We ran DFT-PBEsol on stannite Cu2CoSiS4 ((001) plane strained biaxially by -0.8%) and found that its DOS within ~0.4 eV of EF is 0.421 states/eV per atom, its largest local spin magnetic moment μ_spin is 1.856 μ_B and its ΔE vs. the undeformed cell is 1.052 meV atom⁻¹.
We ran DFT-PBE on ReMn2Cu3Al6 in No. 12 and found that its DOS within ~0.4 eV of EF is 0.482 states/eV per atom, its spin polarization ratio near the Fermi energy is -23.49 % and its largest local spin magnetic moment μ_spin is 2.405 μ_B.
We ran DFT (LDA) on Pt2HgTe3 in No. 164 (-3% (0001) biaxial strain, out-of-plane dimension fixed) and found that its DOS within ~0.4 eV of EF is 0.225 states/eV per atom.
We ran PW91 on Hf4CN2 in No. 67 (pressurized to 10 GPa) and found that its DOS within ~0.4 eV of EF is 0.467 states/eV per atom.
When Au4Ag5Sb3 in No. 156 is calculated with DFT-r2SCAN, the DOS within ~0.4 eV of EF is 0.261 states/eV per atom.
We ran r²SCAN+rVV10 on VMo3STe7 in No. 156 and found that its DOS within ~0.4 eV of EF is 0.262 states/eV per atom, its spin polarization ratio near the Fermi energy is -3.54 % and its largest local spin magnetic moment μ_spin is 1.106 μ_B.
We ran DFT-PBEsol on WTiO4 in No. 31 (pressurized to 8 GPa) and found that its DOS within ~0.4 eV of EF is 0.412 states/eV per atom.
When Pb3C2Ge in Cmc21 is calculated with DFT-PBE, the DOS within ~0.4 eV of EF is 0.361 states/eV per atom.
When MnPtTe2 in P-3m1 is calculated with DFT-PBE, the DOS within ~0.4 eV of EF is 0.635 states/eV per atom and the largest local spin magnetic moment μ_spin is 3.683 μ_B.
When HfW2VSi4 in No. 6 is calculated with DFT-r2SCAN, the DOS within ~0.4 eV of EF is 0.500 states/eV per atom, the spin polarization ratio near the Fermi energy is 5.36 % and the largest local spin magnetic moment μ_spin is 1.203 μ_B.
When Au4In7Sb in No. 38 is calculated with DFT-PBEsol (remark: doubtful), the DOS within ~0.4 eV of EF is 0.324 states/eV per atom.
We ran LDA (VWN) on CdI2-type FeCl2 and found that its DOS within ~0.4 eV of EF is 0.900 states/eV per atom and its largest local spin magnetic moment μ_spin is 3.486 μ_B. Experimentally, FeCl2 (R-3m) has an ordered moment of 4.2 μB (for Fe, 4.2 K).
We ran DFT-PBE on Ca3BiVO7 in No. 107 and found that its DOS within ~0.4 eV of EF is 0.190 states/eV per atom and its spin polarization ratio near the Fermi energy is 62.76 %.
When NbV3O8 in No. 8 (FM state) is calculated with DFT-PBE, the DOS within ~0.4 eV of EF is 0.417 states/eV per atom, the spin polarization ratio near the Fermi energy is 90.55 % and the largest local spin magnetic moment μ_spin is 1.019 μ_B.
When TaC in No. 156 is calculated with DFT-r2SCAN, the DOS within ~0.4 eV of EF is 0.375 states/eV per atom.
We ran DFT (LDA) on Mo9PtNiCu in No. 99 and found that its DOS within ~0.4 eV of EF is 0.759 states/eV per atom.